Relaxed structures from a DFT study of an O vacancy near the interface of Al2O3 on As-terminated In0.5Ga0.5As(001)

They can include metastable forms and reference structures, such as a clean host or a free molecule. Learned potentials proposed many of the starting structures, and made any amorphous part.

A reaction's end (Al58As56Ga24H6In24O80, charge +2), relaxed in HSE06:
248
Lattice="11.849 0 0 0 11.7451 0 -0.5169 -0.4714 31.2563" pbc="T T T"
As 0.855 0.686 0.219
As 7.999 2.129 0.188
As 4.173 4.725 0.22
As 8.119 7.8 0.244
As 10.639 4.825 0.394
H 5.271 5.757 0.424
As 0.652 6.493 0.541
As 3.404 9.31 0.647
As 9.617 9.724 0.638
In 11.789 2.738 1.548
In 5.75 8.755 1.559
Ga 2.615 11.454 1.594
Ga 8.535 0.029 1.731
In 5.739 2.9 1.654
Ga 8.989 5.927 1.837
Ga 2.626 5.709 1.909
In 11.683 8.608 1.903
As 4.102 1.282 2.977
As 10.086 1.387 3.111
As 7.377 4.395 3.084
As 4.189 7.185 3.179
As 7.259 10.173 3.18
As 1.411 4.09 3.275
As 1.382 10.125 3.309
As 10.12 7.265 3.494
Ga 8.682 2.821 4.567
In 5.646 11.645 4.613
Ga 2.846 2.694 4.652
In 11.712 5.621 4.746
In 5.714 5.692 4.668
Ga 2.799 8.624 4.669
In 11.573 11.6 4.665
Ga 8.639 8.725 4.754
As 1.423 1.261 6.111
As 7.314 1.335 6.055
As 4.177 4.17 6.138
As 10.031 4.206 6.143
As 1.442 7.156 6.144
As 7.286 7.185 6.147
As 4.127 10.134 6.127
As 10.038 10.146 6.188
In 5.767 2.739 7.623
In 11.679 2.742 7.564
Ga 2.795 5.668 7.562
Ga 8.682 5.713 7.592
In 11.664 8.621 7.596
In 5.711 8.664 7.6
Ga 2.757 11.556 7.617
Ga 8.661 11.623 7.57
As 10.073 1.285 9.031
As 1.414 4.228 9.029
As 4.144 7.134 9.031
As 7.322 10.134 9.043
As 4.156 1.272 9.089
As 7.341 4.235 9.089
As 10.057 7.162 9.079
As 1.405 10.076 9.095
Ga 8.742 2.746 10.497
Ga 2.786 2.786 10.495
In 11.649 5.649 10.511
In 5.712 5.696 10.53
Ga 2.787 8.563 10.509
Ga 8.669 8.66 10.508
In 11.635 11.56 10.521
In 5.757 11.552 10.562
As 1.392 1.34 11.932
As 7.386 1.306 11.997
As 10.101 4.148 12.017
As 4.146 4.22 12.038
As 1.417 7.081 11.982
As 7.299 7.173 11.987
As 4.202 9.991 11.971
As 10.025 10.118 12.006
Ga 2.806 -0.184 13.226
Ga 8.665 5.641 13.345
In 11.625 8.56 13.345
Ga 8.71 -0.131 13.516
In -0.131 2.734 13.548
In 5.826 2.787 13.456
Ga 2.75 5.646 13.517
In 5.755 8.577 13.578
As 1.363 10.175 14.617
As 4.241 1.152 14.714
As 10.046 7.035 14.778
As 7.334 4.316 14.99
As 4.045 7.131 15.043
As 7.399 10.113 15.001
As 10.14 1.297 15.098
As 1.473 4.125 15.124
Ga 2.706 8.907 16.188
Ga 2.946 2.418 16.327
Ga 8.906 8.602 16.287
Ga 8.718 2.862 16.434
In -0.257 5.677 16.375
In -0.141 11.341 16.395
In 5.592 11.424 16.403
In 5.574 5.583 16.527
As 0.722 7.9 17.411
As 2.055 0.462 17.731
As 7.063 7.445 17.653
H 8.484 0.24 17.786
As 7.355 1.26 17.762
As 4.636 3.438 17.811
As 10.681 9.412 17.861
As 3.707 10.357 17.922
As 10.04 4.491 18.155
H 1.127 7.653 18.851
Al 8.59 6.249 19.08
Al 3.051 4.045 19.41
O 1.475 4.798 19.729
O 0.057 2.114 19.77
Al -0.113 3.901 19.823
O 9.789 -0.28 19.961
Al 1.564 1.138 20.012
Al 6.976 8.007 20.026
Al 7.529 1.753 20.144
O 8.958 7.721 20.141
O 6.95 9.766 20.188
O 4.642 0.435 20.354
O 2.771 2.498 20.403
Al 10.576 1.128 20.49
O 9.149 2.358 20.487
O 3.897 5.264 20.524
O 7.291 5.99 20.461
Al 8.427 10.716 20.63
Al 4.514 2.073 20.682
O 6.213 2.75 20.842
Al 5.748 10.98 20.804
Al 5.534 5.817 20.946
Al 2.188 5.953 21.022
O 7.275 0.246 21.116
O 5.484 7.596 21.103
O 0.831 0.027 21.174
O 2.677 7.642 21.39
O 11.216 4.032 21.542
H 8.884 4.52 21.637
O 0.445 6.504 21.584
Al 9.858 8.191 21.558
O 11.479 8.938 21.862
Al 4.169 8.417 22.037
O 9.045 9.74 21.979
Al 9.667 3.076 22.059
O 4.789 10.128 22.085
O 10.571 1.426 22.248
Al 7.981 5.626 22.336
Al 1.116 7.989 22.337
Al 0.514 10.508 22.302
O 4.331 2.763 22.425
O 6.228 5.054 22.435
O 2.06 4.901 22.5
Al 6.092 3.26 22.559
Al 0.246 5.112 22.641
O 9.049 7.034 22.767
O 7.956 2.597 22.973
Al 2.777 3.401 22.962
O 1.871 9.595 22.952
O 1.318 2.587 23.407
Al -0.345 2.116 23.516
Al 9.611 10.283 23.52
H 8.144 3.345 23.623
O 5.91 0.842 23.712
O 4.045 7.84 23.729
Al 4.766 11.058 23.656
O 10.242 3.303 23.819
O 11.252 10.828 23.761
O 1.225 7.511 24.049
Al 7.561 1.198 24.097
O 8.461 -0.299 24.153
O 3.583 0.617 24.21
O 8.291 4.915 24.157
O 6.031 3.298 24.348
O -0.309 5.375 24.308
O 6.053 10.055 24.467
Al 4.673 2.023 24.579
O 6.876 6.87 24.633
Al 8.621 7.25 24.557
Al 2.5 8.748 24.555
O 8.918 9.031 24.628
O 3.257 3.342 24.724
Al 5.154 7.2 24.93
O 3.709 10.064 24.871
Al 9.97 4.673 25.046
Al 6.595 4.942 24.983
O 0.058 1.439 25.062
Al 7.641 10.152 25.104
Al 1.59 2.419 25.318
O 4.897 5.504 25.308
Al 0.801 6.357 25.31
Al -0.162 -0.234 25.37
Al 3.001 -0.234 25.739
O 7.942 1.706 25.764
O 9.631 6.566 25.829
Al 3.472 4.662 25.939
O 1.322 10.766 25.858
O 2.379 5.973 25.984
Al 5.216 9.863 26.084
O 4.985 2.04 26.344
O 1.022 3.677 26.327
O 2.181 8.483 26.305
O 10.305 0.115 26.444
O 2.494 1.33 26.384
O 5.109 8.137 26.406
O 9.827 3.583 26.483
Al 9.562 1.783 26.6
O 6.847 4.288 26.638
Al 6.616 2.521 26.683
O 7.031 10.075 26.7
O 0.22 6.853 26.891
O 4.383 11.155 26.937
O 11.072 9.288 27.166
Al 10.438 7.564 27.259
Al 1.074 9.564 27.307
Al 2.073 7.021 27.536
O 3.453 3.881 27.553
Al 3.521 2.06 27.654
Al 10.622 10.866 27.939
Al 1.122 3.676 28.055
Al 5.133 7.668 28.137
O 8.613 8.385 28.188
O 6.945 2.085 28.335
Al 6.746 4.964 28.276
O 3.785 6.56 28.308
Al 7.747 9.939 28.312
O 0.467 11.136 28.319
O 9.411 1.957 28.363
Al 9.687 3.753 28.355
O 6.574 6.696 28.441
O 1.868 2.143 28.702
O 11.359 4.09 28.739
O 1.631 5.368 28.723
O 1.739 8.512 28.652
O 9.055 11.103 28.679
Al 4.767 11.241 28.712
O 8.434 4.964 28.762
O 10.354 6.721 28.849
O 4.675 9.219 28.855
O 4.519 1.361 28.966
Al 3.626 4.933 29.049
O 6.59 11.149 29.014
Al 7.995 0.816 29.148
Al 8.482 6.856 29.15
O 5.461 4.157 29.165
O 2.974 11.097 29.238
Al 1.522 0.464 29.379
Al -0.101 5.719 29.415
Al 3.004 9.335 29.617
Al 5.761 2.425 29.657
H 9.559 9.456 30.473

A reaction's end (Al58As56Ga24H6In24O80, charge +2), relaxed in HSE06:
248
Lattice="11.849 0 0 0 11.7451 0 -0.5169 -0.4714 31.2563" pbc="T T T"
As 0.873 0.698 0.205
As 4.141 4.701 0.216
As 7.972 2.079 0.273
As 8.103 7.756 0.26
As 10.639 4.809 0.389
H 5.251 5.721 0.421
As 0.65 6.479 0.529
As 3.421 9.304 0.641
As 9.592 9.69 0.648
In 11.786 2.729 1.554
In 5.757 8.724 1.558
Ga 2.614 11.442 1.584
In 5.7 2.903 1.701
Ga 8.52 -0.009 1.764
Ga 8.984 5.913 1.836
Ga 2.615 5.696 1.913
In 11.67 8.594 1.895
As 4.08 1.268 2.991
As 10.085 1.369 3.11
As 7.371 4.392 3.09
As 4.181 7.176 3.174
As 7.238 10.153 3.197
As 1.399 4.085 3.28
As 1.375 10.116 3.293
As 10.117 7.251 3.493
Ga 8.68 2.814 4.562
In 5.637 11.643 4.622
Ga 2.833 2.694 4.659
In 5.71 5.695 4.672
Ga 2.793 8.623 4.658
Ga 8.638 8.72 4.75
In 11.578 11.596 4.663
In 11.707 5.619 4.752
As 7.306 1.34 6.049
As 1.413 1.265 6.111
As 4.167 4.176 6.132
As 10.018 4.208 6.137
As 1.437 7.162 6.137
As 7.279 7.195 6.142
As 4.112 10.136 6.122
As 10.033 10.149 6.179
Ga 8.655 -0.114 7.559
In 5.76 2.75 7.615
In 11.67 2.753 7.559
Ga 2.789 5.68 7.556
Ga 8.674 5.725 7.581
In 11.659 8.63 7.588
In 5.706 8.677 7.593
Ga 2.751 11.566 7.612
As 10.059 1.302 9.017
As 1.402 4.246 9.018
As 4.136 7.151 9.019
As 7.311 10.153 9.032
As 4.145 1.29 9.077
As 7.326 4.259 9.071
As 10.046 7.178 9.066
As 1.395 10.093 9.081
Ga 2.776 2.808 10.482
Ga 8.73 2.778 10.47
In 5.703 5.719 10.521
In 11.639 5.671 10.501
Ga 2.783 8.588 10.491
Ga 8.663 8.682 10.494
In 5.748 11.577 10.55
In 11.628 11.582 10.502
As 1.375 1.366 11.913
As 7.37 1.354 11.965
As 10.084 4.174 11.997
As 4.129 4.25 12.022
As 1.41 7.114 11.957
As 7.286 7.205 11.969
As 4.185 10.023 11.955
As 10.018 10.147 11.985
Ga 2.787 -0.153 13.213
Ga 8.651 5.675 13.325
In -0.218 8.6 13.323
In 5.808 2.821 13.438
Ga 8.706 -0.072 13.467
In -0.149 2.762 13.525
Ga 2.735 5.687 13.498
In 5.748 8.621 13.557
As 1.347 10.217 14.621
As 4.211 1.195 14.694
As 10.051 7.072 14.74
As 7.398 10.192 14.933
As 7.312 4.356 14.963
As 4.033 7.176 15.015
As 10.134 1.322 15.08
As 1.446 4.165 15.089
Ga 8.922 8.686 16.196
Ga 2.699 8.94 16.179
Ga 2.923 2.482 16.298
Ga 8.701 2.898 16.389
In 11.573 5.708 16.356
In -0.144 11.383 16.415
In 5.584 11.47 16.361
In 5.589 5.67 16.515
As 0.715 7.923 17.4
As 7.081 7.626 17.498
H 8.425 0.296 17.74
As 2.054 0.523 17.743
As 7.31 1.331 17.711
As 4.553 3.53 17.792
As 10.663 9.426 17.847
As 3.712 10.406 17.905
As 9.99 4.517 18.108
H 1.115 7.673 18.841
Al 8.44 6.25 18.937
Al 2.955 4.045 19.421
O 0.019 2.116 19.806
O 1.363 4.771 19.777
O 9.697 -0.258 19.852
Al -0.244 3.902 19.851
O 6.937 5.912 19.904
Al 6.867 7.96 19.926
Al 1.554 1.142 20.05
Al 7.456 1.793 20.101
O 6.869 9.728 20.142
O 8.773 7.58 20.266
O 4.531 0.446 20.402
Al 10.47 1.151 20.377
O 9.104 2.396 20.428
O 2.722 2.534 20.498
Al 8.336 10.715 20.527
O 3.799 5.235 20.561
Al 4.474 2.091 20.712
O 6.131 2.83 20.727
Al 5.653 10.956 20.733
Al 5.477 5.776 20.826
O 7.175 0.244 20.969
Al 2.104 5.922 21.059
O 5.444 7.554 21.089
O 0.937 -0.008 21.214
H 8.351 4.973 21.277
O 2.612 7.601 21.429
O 10.978 4.048 21.578
H 9.035 5.097 21.591
O 0.357 6.477 21.618
Al 9.796 8.216 21.566
O 11.451 8.937 21.874
O 9.025 9.813 21.908
Al 4.138 8.368 22.027
Al 9.536 2.862 22.122
O 4.747 10.085 22.056
O 10.543 1.321 22.168
Al 0.547 10.481 22.311
O 4.378 2.79 22.448
O 6.306 5.137 22.354
Al 1.051 7.943 22.394
Al 6.203 3.311 22.47
O 1.944 4.844 22.516
Al 0.134 5.076 22.644
O 7.868 2.575 22.708
Al 2.752 3.356 22.894
O 9.153 7.124 22.92
Al 7.712 6.032 23.026
O 1.839 9.518 23.018
O 1.301 2.517 23.383
Al 9.59 10.534 23.389
Al -0.347 1.96 23.475
Al 4.771 11.027 23.621
O 5.886 0.801 23.706
O 4.068 7.774 23.726
O 11.273 10.917 23.724
O 10.173 3.102 23.828
O 8.451 -0.049 24.026
Al 7.486 1.45 24.036
O 1.211 7.405 24.09
O 3.547 0.571 24.163
O 6.105 3.176 24.296
O 11.438 5.282 24.337
O 7.009 7.162 24.267
O 8.25 4.942 24.375
O 6.095 10.078 24.441
Al 4.657 1.969 24.496
Al 2.523 8.665 24.569
O 8.987 9.364 24.622
O 3.274 3.351 24.679
Al 8.771 7.637 24.66
Al 5.302 7.214 24.842
O 3.734 10.014 24.855
Al 9.94 4.442 24.988
O 0.052 1.422 25.083
Al 7.659 10.453 25.068
Al 6.648 4.6 25.164
Al 1.579 2.418 25.292
O 5.11 5.496 25.29
Al 0.817 6.192 25.326
Al -0.162 -0.255 25.39
Al 3.004 -0.267 25.705
O 7.892 1.66 25.814
Al 3.587 4.66 25.892
O 2.467 5.949 25.938
O 9.608 6.875 25.934
O 1.324 10.739 25.867
Al 5.268 9.86 26.05
O 2.488 1.317 26.34
O 4.967 1.984 26.293
O 1.014 3.71 26.283
O 2.222 8.469 26.325
O 5.268 8.109 26.353
O 10.289 0.074 26.461
O 9.812 3.524 26.498
Al 9.518 1.724 26.634
O 7.071 10.218 26.67
Al 6.571 2.316 26.826
O 6.819 4.082 26.793
O 0.287 6.769 26.907
O 4.387 11.127 26.913
O 11.114 9.271 27.23
Al 10.551 7.561 27.278
Al 1.113 9.568 27.332
O 3.522 3.871 27.498
Al 2.122 7.009 27.508
Al 3.511 2.049 27.609
Al 1.111 3.673 28.02
Al 10.623 10.848 27.978
Al 5.179 7.628 28.094
O 3.815 6.532 28.266
O 8.478 8.431 28.313
Al 7.706 9.982 28.318
O 0.474 11.146 28.321
O 9.39 1.941 28.396
Al 9.689 3.722 28.387
Al 6.749 4.871 28.385
O 6.575 6.606 28.431
O 6.916 1.994 28.471
O 1.867 2.146 28.653
O 11.362 4.103 28.709
O 1.671 5.32 28.715
O 1.752 8.475 28.657
O 9.052 11.107 28.719
Al 4.751 11.214 28.69
O 8.452 4.937 28.79
O 4.682 9.174 28.803
O 4.48 1.337 28.939
O 10.354 6.744 28.853
Al 3.609 4.907 29.029
Al 8.458 6.861 29.142
O 6.554 11.135 29.061
O 5.439 4.096 29.243
O 2.97 11.055 29.212
Al 8.003 0.78 29.26
Al 1.539 0.462 29.367
Al -0.089 5.724 29.402
Al 3.029 9.292 29.607
Al 5.69 2.361 29.754
H 9.514 9.429 30.48
